{"compound": "solid Rh(C13H19)(cod) (C13H19 has SMILES C=C(C)[CH-]C1=CCC2CC1C2(C)C)", "system": "molecular crystal, space group P21, 4 formula units per primitive cell, hypothetical packing copied from the Ir analogue", "method": "r²SCAN+rVV10//rev-vdW-DF2", "remark": "the same calculation in rev-vdW-DF2 missed its lab check on differences between like compounds", "static sublimation energy (no vibrations) [kJ/mol]": 125.8, "sublimation enthalpy at 298 K (estimated as the static energy minus 2RT) [kJ/mol]": 120.9}
{"compound": "sublimation of crystalline Sn₂F₄ as intact molecules", "system": "molecules joined by long bonds, space group C2/c, 4 formula units per primitive cell", "method": "PBE0-D4//rev-vdW-DF2", "remark": "the same calculation in rev-vdW-DF2 missed its lab check on differences between like compounds", "static sublimation energy (no vibrations) [kJ/mol]": 188.9, "sublimation enthalpy at 298 K [kJ/mol]": 185.6, "D4 dispersion part of the static sublimation energy [kJ/mol]": 79.1}
{"compound": "solid C6H16Cl2GeN2 (SMILES CN(C)CC[N+](C)(C)[Ge-]([Cl])[Cl])", "system": "crystal of discrete molecules packed in P21/c, 4 f.u. in the primitive cell", "method": "rev-vdW-DF2", "remark": "this method missed its lab check on differences between like compounds; this functional's sublimation energies depend on the pseudopotentials", "static sublimation energy (no vibrations) [kJ/mol]": 122.0, "sublimation enthalpy at 298 K (estimated as the static energy minus 2RT) [kJ/mol]": 117.0, "energy to separate the crystal into unrelaxed molecules [kJ/mol]": 146.7, "energy change of a free molecule on relaxing from its shape in the crystal [kJ/mol]": -24.8}
{"compound": "sublimation of crystalline CdI₂ as intact molecules", "system": "layered structure, space group P-3m1, 1 formula unit per primitive cell", "method": "r²SCAN+rVV10//rev-vdW-DF2", "remark": "the same calculation in rev-vdW-DF2 missed its lab check on differences between like compounds", "static sublimation energy (no vibrations) [kJ/mol]": 154.1, "sublimation enthalpy at 298 K [kJ/mol]": 150.6}
{"compound": "sublimation of crystalline WSF₄ as intact molecules", "system": "chain structure, space group Pca21, 8 formula units per primitive cell", "method": "rev-vdW-DF2", "remark": "this method missed its lab check on differences between like compounds; this functional's sublimation energies depend on the pseudopotentials", "static sublimation energy (no vibrations) [kJ/mol]": 66.8, "sublimation enthalpy at 298 K [kJ/mol]": 62.2}
{"compound": "sublimation 1/2 Cu2(C10H21N2O)2(s) → CuC10H21N2O(g) (C10H21N2O has SMILES CC(C)N=C([N-]C(C)C)OC(C)C)", "system": "molecular crystal, P21/c, Z = 4 (primitive cell), ordered model of the disordered structure", "method": "rev-vdW-DF2", "remark": "this method missed its lab check on differences between like compounds; this functional's sublimation energies depend on the pseudopotentials", "static sublimation energy (no vibrations) [kJ/mol]": 301.9, "sublimation enthalpy at 298 K (estimated as the static energy minus 2RT) [kJ/mol]": 296.9}
{"compound": "solid Zr(C5Me5)(C7H15N2)(Me)2 (C7H15N2 has SMILES CCN=C[N-]C(C)(C)C)", "system": "molecular crystal, P21/c, Z = 4 (primitive cell), ordered model of the disordered structure", "method": "rev-vdW-DF2", "remark": "this method missed its lab check on differences between like compounds; this functional's sublimation energies depend on the pseudopotentials", "static sublimation energy (no vibrations) [kJ/mol]": 132.2, "sublimation enthalpy at 298 K (estimated as the static energy minus 2RT) [kJ/mol]": 127.3, "energy to separate the crystal into unrelaxed molecules [kJ/mol]": 137.9, "energy change of a free molecule on relaxing from its shape in the crystal [kJ/mol]": -5.6}
{"compound": "sublimation 1/2 Al2(C5H9O2)2(Et)4(s) → AlC9H19O2(g) (C5H9O2 has SMILES [O-]CC1CCCO1)", "system": "crystal of discrete molecules packed in P21/c, 4 f.u. in the primitive cell", "method": "r²SCAN+rVV10//rev-vdW-DF2", "remark": "the same calculation in rev-vdW-DF2 missed its lab check on differences between like compounds", "static sublimation energy (no vibrations) [kJ/mol]": 160.8, "sublimation enthalpy at 298 K (estimated as the static energy minus 2RT) [kJ/mol]": 155.9}
{"compound": "solid Al(C13H35N3Si3)Cl (C13H35N3Si3 has SMILES C[Si](C)(C)[N-]CCN(CC[N-][Si](C)(C)C)[Si](C)(C)C)", "system": "crystal of discrete molecules packed in P21/c, 4 f.u. in the primitive cell", "method": "PBE0-D4//rev-vdW-DF2", "remark": "the same calculation in rev-vdW-DF2 missed its lab check on differences between like compounds", "static sublimation energy (no vibrations) [kJ/mol]": 118.7, "sublimation enthalpy at 298 K (estimated as the static energy minus 2RT) [kJ/mol]": 113.8, "D4 dispersion part of the static sublimation energy [kJ/mol]": 128.8}
{"compound": "solid Y(C12H19N2)(C5H5)2 (C12H19N2 has SMILES CC(C)[N-]C(NC(C)C)=C1C=CC=C1)", "system": "crystal of discrete molecules packed in P21/c, 4 f.u. in the primitive cell", "method": "PBE0-D4//rev-vdW-DF2", "remark": "the same calculation in rev-vdW-DF2 missed its lab check on differences between like compounds", "static sublimation energy (no vibrations) [kJ/mol]": 127.7, "sublimation enthalpy at 298 K (estimated as the static energy minus 2RT) [kJ/mol]": 122.8, "D4 dispersion part of the static sublimation energy [kJ/mol]": 129.4}
{"compound": "sublimation 1/2 Al2(OSiMe3)2Cl4(s) → AlC3Cl2H9OSi(g)", "system": "crystal of discrete molecules packed in P21/c, 2 f.u. in the primitive cell", "method": "r²SCAN+rVV10//rev-vdW-DF2", "remark": "the same calculation in rev-vdW-DF2 missed its lab check on differences between like compounds", "static sublimation energy (no vibrations) [kJ/mol]": 206.1, "sublimation enthalpy at 298 K [kJ/mol]": 200.0}
{"compound": "solid Mo(C7H7O2)(allyl)(CO)2 (C7H7O2 has SMILES COC([O-])=C1C=CC=C1)", "system": "molecular crystal, space group C2/c, 4 formula units per primitive cell", "method": "rev-vdW-DF2", "remark": "this method missed its lab check on differences between like compounds; this functional's sublimation energies depend on the pseudopotentials", "static sublimation energy (no vibrations) [kJ/mol]": 119.0, "sublimation enthalpy at 298 K (estimated as the static energy minus 2RT) [kJ/mol]": 114.1, "energy to separate the crystal into unrelaxed molecules [kJ/mol]": 130.8, "energy change of a free molecule on relaxing from its shape in the crystal [kJ/mol]": -11.8}
{"compound": "the sublimation Rh2(C11H19N2)4(s) → Rh2(C11H19N2)4(g) (C11H19N2 has SMILES CC(C)(C)c1cc(C(C)(C)C)[n-]n1)", "system": "molecular crystal, space group C2/c, 2 formula units per primitive cell", "method": "r²SCAN-D4//rev-vdW-DF2", "remark": "the same calculation in rev-vdW-DF2 missed its lab check on differences between like compounds", "static sublimation energy (no vibrations) [kJ/mol]": 156.5, "sublimation enthalpy at 298 K [kJ/mol]": 154.0, "D4 dispersion part of the static sublimation energy [kJ/mol]": 124.6}
{"compound": "solid Co(C8H5F3NO)3 (C8H5F3NO has SMILES [O-]C(=Cc1ccccn1)C(F)(F)F)", "system": "crystal of discrete molecules packed in P21/c, 4 f.u. in the primitive cell", "method": "rev-vdW-DF2", "remark": "this method missed its lab check on differences between like compounds; this functional's sublimation energies depend on the pseudopotentials", "static sublimation energy (no vibrations) [kJ/mol]": 162.0, "sublimation enthalpy at 298 K (estimated as the static energy minus 2RT) [kJ/mol]": 157.0, "energy to separate the crystal into unrelaxed molecules [kJ/mol]": 175.3, "energy change of a free molecule on relaxing from its shape in the crystal [kJ/mol]": -13.4}
{"compound": "the sublimation 1/2 Ti2(OiPr)6Cl2(s) → TiC9ClH21O3(g)", "system": "molecular crystal, space group P43212, 4 formula units per primitive cell", "method": "PBE0-D4//rev-vdW-DF2", "remark": "the same calculation in rev-vdW-DF2 missed its lab check on differences between like compounds", "static sublimation energy (no vibrations) [kJ/mol]": 96.2, "sublimation enthalpy at 298 K [kJ/mol]": 91.7}
{"compound": "solid Cu(C5H2F7N2)2 (C5H2F7N2 has SMILES N=C(C(F)=C([NH-])C(F)(F)F)C(F)(F)F)", "system": "crystal of discrete molecules packed in P21/c, 4 f.u. in the primitive cell", "method": "r²SCAN-D4//rev-vdW-DF2", "remark": "the same calculation in rev-vdW-DF2 missed its lab check on differences between like compounds", "static sublimation energy (no vibrations) [kJ/mol]": 122.8, "sublimation enthalpy at 298 K (estimated as the static energy minus 2RT) [kJ/mol]": 117.9, "D4 dispersion part of the static sublimation energy [kJ/mol]": 70.3}
{"compound": "solid Ti(C9H18N2O)2 (C9H18N2O has SMILES CC1(C)C[N-]CCOCC[N-]C1)", "system": "molecular crystal, space group P21/c, 4 formula units per primitive cell, hypothetical packing copied from the Zr analogue", "method": "r²SCAN-D4//rev-vdW-DF2", "remark": "the same calculation in rev-vdW-DF2 missed its lab check on differences between like compounds", "static sublimation energy (no vibrations) [kJ/mol]": 122.5, "sublimation enthalpy at 298 K (estimated as the static energy minus 2RT) [kJ/mol]": 117.5, "D4 dispersion part of the static sublimation energy [kJ/mol]": 84.5}
{"compound": "sublimation Ga3(C6H14Sb)3(Me)6(s) → Ga3(C6H14Sb)3(Me)6(g) (C6H14Sb has SMILES C[CH](C)[Sb-][CH](C)C)", "system": "crystal of discrete molecules packed in P21/c, 4 f.u. in the primitive cell", "method": "r²SCAN+rVV10//rev-vdW-DF2", "remark": "the same calculation in rev-vdW-DF2 missed its lab check on differences between like compounds", "static sublimation energy (no vibrations) [kJ/mol]": 160.3, "sublimation enthalpy at 298 K (estimated as the static energy minus 2RT) [kJ/mol]": 155.4}
{"compound": "solid Zn(C7H10N2)(acac)2 (C7H10N2 has SMILES CN(C)c1ccncc1)", "system": "molecular crystal, space group Fdd2, 2 formula units per primitive cell", "method": "r²SCAN+rVV10//rev-vdW-DF2", "remark": "the same calculation in rev-vdW-DF2 missed its lab check on differences between like compounds", "static sublimation energy (no vibrations) [kJ/mol]": 207.3, "sublimation enthalpy at 298 K (estimated as the static energy minus 2RT) [kJ/mol]": 202.3}
{"compound": "Pt(acac)2 in the solid state", "system": "molecular crystal, sp. gr. P1̄, Z(primitive) = 1", "method": "r²SCAN-D4//rev-vdW-DF2", "remark": "the same calculation in rev-vdW-DF2 missed its lab check on differences between like compounds", "static sublimation energy (no vibrations) [kJ/mol]": 124.3, "sublimation enthalpy at 298 K [kJ/mol]": 119.3, "D4 dispersion part of the static sublimation energy [kJ/mol]": 68.6}
{"compound": "the sublimation 1/2 Al2(C6H9F3NO)2(Me)4(s) → AlC8F3H15NO(g) (C6H9F3NO has SMILES CC(C)(C)N=C([O-])C(F)(F)F)", "system": "molecular crystal, space group P21/c, 2 formula units per primitive cell, an ordered model of a disordered crystal", "method": "r²SCAN-D4//rev-vdW-DF2", "remark": "the same calculation in rev-vdW-DF2 missed its lab check on differences between like compounds", "static sublimation energy (no vibrations) [kJ/mol]": 90.4, "sublimation enthalpy at 298 K (estimated as the static energy minus 2RT) [kJ/mol]": 85.5}
{"compound": "solid Ti(C10H18P3)2 (C10H18P3 has SMILES CC(C)(C)c1p[p-]c(C(C)(C)C)p1)", "system": "molecular crystal, space group C2221, 2 formula units per primitive cell, an ordered model of a disordered crystal", "method": "rev-vdW-DF2", "remark": "this method missed its lab check on differences between like compounds; this functional's sublimation energies depend on the pseudopotentials", "static sublimation energy (no vibrations) [kJ/mol]": 155.1, "sublimation enthalpy at 298 K (estimated as the static energy minus 2RT) [kJ/mol]": 150.1, "energy to separate the crystal into unrelaxed molecules [kJ/mol]": 165.5, "energy change of a free molecule on relaxing from its shape in the crystal [kJ/mol]": -10.4}
{"compound": "solid As4O6 (SMILES O1[As]2O[As]3O[As]1O[As](O2)O3)", "system": "molecular crystal, space group Fd-3m, 2 formula units per primitive cell", "method": "PBE0-D4//rev-vdW-DF2", "remark": "the same calculation in rev-vdW-DF2 missed its lab check on differences between like compounds", "static sublimation energy (no vibrations) [kJ/mol]": 146.2, "sublimation enthalpy at 298 K [kJ/mol]": 141.7, "D4 dispersion part of the static sublimation energy [kJ/mol]": 130.1}
{"compound": "Al(C₆H₁₅N)Br₃ crystal (C₆H₁₅N: SMILES CCN(CC)CC)", "system": "molecular crystal, space group Pna21, 4 formula units per primitive cell, an ordered model of a disordered crystal", "method": "r²SCAN+rVV10//rev-vdW-DF2", "remark": "the same calculation in rev-vdW-DF2 missed its lab check on differences between like compounds", "static sublimation energy (no vibrations) [kJ/mol]": 116.1, "sublimation enthalpy at 298 K (estimated as the static energy minus 2RT) [kJ/mol]": 111.1}